TiSe (titanium selenide) [P63/mmc, no. 194], ε_[0001] = +0.5%, uniaxial
functional: DFT (PBEsol)
lattice constant a: 3.352 Å
lattice constant c: 6.794 Å
density: 6.372 g/cm³
mean distance to the nearest neighbour: 2.575 Å
shortest distance from Se to its first shell of neighbours: 2.575 Å
longest distance from Se to its first shell of neighbours: 2.575 Å
measured: unstrained TiSe (NiAs type (B8), P63/mmc): a = 3.56, c = 6.22 Å

Cd2Si2PSbAs2 [C2]
functional: r2SCAN meta-GGA
lowest optical phonon at the zone centre (negative if imaginary): 49.77 cm⁻¹

GaIn3S4Te2 [Cm, no. 8]
functional: DFT-LDA
volume: 27.3 Å³/atom

Li3AgIn2Cl6 (lithium silver indium chloride) [C2, no. 5]
functional: WC
remark: doubtful: it includes the strain energy of another functional's geometry
energy of mixing from Li2InCl3 and Ag2InCl3 in the Immm structure: 7.256 meV/atom